* GeSi5N8 (Pm), +3% biaxial strain in the (001) plane, other dimensions held: HSE06@PBE theoretical band gap 5.0 eV
* Lu2InGaO6 (P-3m1), in the Sc2InGaO6 lattice: HSE06 hybrid DFT theoretical band gap 3.5 eV